First-principles data

DFT (PBEsol) predicts that Ga3NPAs (Cm) (+1% biaxial strain in the (001) plane) has a longest distance from P to its first shell of neighbours of 2.395 Å and a strain normal to the (001) plane of -0.829 %.

DFT (PBEsol) predicts that AgNaBeF4 (P63) has an electron effective mass of 0.61 m_e.

PET-OMAD-S (machine-learned potential) predicts that PtCu3Al8 (C222) has a formation energy of -0.3 eV/atom.

HSE06@PBE gives MgCdZnTe3 (P3m1) a calculated band gap of 1.7 eV.